DFT results

formula & symmetry & system & method & remark & ionization potential (IP) [eV] & measured \\
\hline
trigonal PtS2 & P-3m1 & 2D sheet, 1-layer slab & PBE+D3(BJ) & - & 6.34 & - \\
monoclinic ordered Hf0.5Ti0.5SSe & Pm & 2D sheet, 1-layer slab & RPBE & - & 5.34 & - \\
hawleyite (CdS) & - & (1 1 0) surface plane, 10.5 Å thick film & LDA & - & 6.18 & CdS (phase not stated): ionisation energy 6.7 eV (single crystal, (110) face, 1x1 surface) \\
trigonal GaAl2P3(11-20) slab & P3m1 & 3.9 Å thick film & r2SCAN & - & 6.16 & - \\
cubic HfSiO4(1 1 0) slab & F-43m & 5.8 Å thick film & PBEsol & - & 5.33 & - \\
wurtzite InN(11-20) slab & P6_3mc & 7.2 Å thick film & PBEsol & - & 5.42 & - \\
rhombohedral ordered ZnS0.5Te0.5(11-20) slab & R3m & 4.0 Å thick film & LDA & - & 5.97 & - \\
trigonal ScInGa2O6(10-10) slab & P-3m1 & 5.7 Å thick film & PBE & - & 6.76 & - \\
hexagonal ordered In0.5Ga0.5S & P6_3mc & 2D sheet, 4 layers thick & r2SCAN+D3(BJ) & doubtful & 6.61 & - \\
BiSbTe3 & R3m & sheet, 2 layers & HSE06@PBE & doubtful & 4.93 & - \\
MgCdS2 & P3m1 & (11-20) surface, 10.2 Å film & r2SCAN+rVV10 & - & 6.49 & - \\
GaBSb2 & R3m & (11-20) surface, 4.0 Å film & r2SCAN & - & 5.22 & - \\
Sc2AlN3 & Cmc21 & (100) surface, 16.0 Å film & PBE & - & 2.30 & - \\
GaAs & - & slab model of the (110) surface, around 10 angstroms thick, outermost arsenic swapped out for antimony & HSE06@PBE & - & 4.77 & - \\
rhombohedral SrPbPI & R3m & 2D sheet, 1-layer slab & r2SCAN+rVV10 & doubtful & 6.37 & - \\
delafossite CuInO2(11-20) slab & R-3m & 8.4 Å thick film & r2SCAN & - & 4.47 & - \\